DFT results

- CsO2 (I4/mmm), neutral O interstitial, under -2% of biaxial strain in the (001) plane, 24-atom cell, Cs-rich: MACE-MPA-0 (machine-learned potential) formation energy 1.76 eV
- ordered CdS$_{0.25}$Se$_{0.25}$Te$_{0.5}$ (R3m, no. 160), $\mathrm{V_{Se}}^{×}$ center, 32-atom supercell, elemental reference states: PET-OMAD-S (machine-learned potential) formation energy 2.62 eV
- LiSbBr$_4$ (R$\bar{3}$m, no. 166), $\mathrm{V_{Br}}^{×}$ center (next to 3 Li), 24-atom supercell, elemental reference states: DFT (LDA) (remark: doubtful: it includes the strain energy of another functional's geometry) formation energy -1.43 eV
- ordered Sn$_{0.5}$Ge$_{0.5}$ (P3m1, no. 156), $\mathrm{V_{Sn}}^{×}$ center (next to 4 Sn), 32-atom supercell, Sn-rich conditions: SevenNet-0 (machine-learned potential) formation energy 0.45 eV
- LuRu$_2$Si$_2$ (I4/mmm, no. 139), $\mathrm{Lu_{Ru}}^{×}$ center, 25-atom supercell, elemental reference states: DFT-PBEsol (remark: doubtful: it includes the strain energy of another functional's geometry) formation energy 2.16 eV
- WVS2Se2 (P3m1), neutral O in an interstitial position, 24-atom cell, from the pure elements: r²SCAN+rVV10 (remark: doubtful: it includes the strain energy of another functional's geometry) formation energy -0.13 eV
- CdHfO3 (R3c), neutral Cd vacancy, 70-atom cell, from the pure elements: DFT-PBE (remark: doubtful: it includes the strain energy of another functional's geometry) formation energy 4.72 eV
- HfGeSi$_2$O$_8$ (Pmm2, no. 25), $\mathrm{H_{i}}^{×}$ center, 24-atom supercell, elemental reference states: MACE-MPA-0 (machine-learned potential) formation energy 0.34 eV
- MoRe3S4Te4 (R3m), neutral S on the Re site, 48-atom cell, from the pure elements: DFT-r2SCAN formation energy 3.12 eV
- TaWSi$_4$ (C2/m, no. 12), $\mathrm{V_{W}}^{×}$ center, 36-atom supercell, elemental reference states: DFT-r2SCAN formation energy 4.09 eV
- ordered Ta$_{0.75}$Nb$_{0.25}$Se$_2$ (P$\bar{6}$m2, no. 187), $\mathrm{Nb_{Ta}}^{×}$ center (site 1 of 2), 36-atom supercell, elemental reference states: DFT (LDA) (remark: doubtful: it includes the strain energy of another functional's geometry) formation energy -0.25 eV
- half-Heusler LiMgBi (F$\bar{4}$3m, no. 216), $\mathrm{Li_{Mg}}^{×}$ center, 24-atom supercell, elemental reference states: DFT-PBEsol formation energy 0.21 eV
- Se (P3121), neutral H interstitial, 27-atom cell, from the pure elements: PBE+D3(BJ) (remark: doubtful: it includes the strain energy of another functional's geometry) formation energy 1.04 eV
- VMoN$_2$ (P6$_3$/mmc, no. 194), neutral vanadium on the Mo site, 32-atom supercell, elemental reference states: DFT-PBE formation energy -1.22 eV
- Sc$_2$ZnSiO$_6$ (P2$_1$/c, no. 14), $\mathrm{Si_{Zn}}^{×}$ center, 40-atom supercell, elemental reference states: MACE-MPA-0 (machine-learned potential) formation energy 0.30 eV
- AgTaS$_3$ (Cmcm, no. 63), $\mathrm{Ta_{Ag}}^{×}$ center, 30-atom supercell, elemental reference states: PET-MAD-S 1.6 (machine-learned potential) (remark: doubtful) formation energy 1.23 eV
- HfGe$_2$Si$_3$N$_8$ (C2, no. 5), $\mathrm{V_{Ge}}^{×}$ center, 28-atom supercell, elemental reference states: r²SCAN+rVV10 (remark: doubtful: it includes the strain energy of another functional's geometry) formation energy 5.77 eV
- Pt2Se3Te, neutral Te-on-Se antisite (site 1 of 3) in a sheet, 24-atom cell, from the pure elements: PET-OMAD-S (machine-learned potential) formation energy 0.12 eV
- Al$_2$O$_3$ (R3m, no. 160), $\mathrm{V_{Al}}^{×}$ center (5-fold site), 35-atom supercell, O-rich conditions: DFT (LDA) (remark: doubtful: it includes the strain energy of another functional's geometry) formation energy 3.96 eV
- ordered Sn$_{0.5}$Ge$_{1.5}$SiN$_4$ (Pm, no. 6), $\mathrm{V_{Ge}}^{×}$ center (site 3 of 3), 28-atom supercell, elemental reference states: DFT (LDA) (remark: doubtful: it includes the strain energy of another functional's geometry) formation energy 9.55 eV
- ordered AlP$_{0.5}$Sb$_{0.5}$ (P$\bar{4}$m2, no. 115), $\mathrm{Cu_{i}}^{×}$ center, 32-atom supercell, elemental reference states: DFT-PBE formation energy 1.50 eV
- Ba$_2$ZrSnO$_6$ (P4/mmm, no. 123), $\mathrm{Ba_{i}}^{×}$ center, 30-atom supercell, elemental reference states: DFT-PBEsol (remark: doubtful: it includes the strain energy of another functional's geometry) formation energy 8.04 eV
- LaPd2Ga3 (P6/mmm), neutral Pd-on-Ga antisite, 36-atom cell, from the pure elements: DFT-PBEsol formation energy -0.04 eV
- ordered Hf$_{0.25}$Zr$_{0.5}$Ti$_{0.25}$O$_2$ (I$\bar{4}$, no. 82), $\mathrm{Zr_{i}}^{×}$ center, 24-atom supercell, elemental reference states: AM05 (remark: doubtful: it includes the strain energy of another functional's geometry) formation energy 1.92 eV